First-principles data

r2SCAN run on MgAu (112) [P4_2/mmc] finished: γ_surf = 0.9 J m-2